| Crystal | Space group | Theory | Remark | net magnetic moment μ [Bohr magnetons per atom] |
|---|---|---|---|---|
| Cu2F2H3KO8P2 | No. 12 | r2SCAN+U+rVV10 | the magnetic order is undecided | 0.11 |
| Mg2O9V4 | No. 15 | HSE06 | - | 0.40 |